| Formula | Space group | Functional | Remark | Energy of mixing from Ga3AlN4 and In3AlN4 in the Pm structure [meV/atom] |
|---|---|---|---|---|
| monoclinic ordered In0.5Ga0.25Al0.25N | Pm | HSE06 | doubtful: it includes the strain energy of another functional's geometry | -1.457 |